InGaS2, sheet, on the lattice of InGaSe2 / PBEsol / computed energy gap 1.2 eV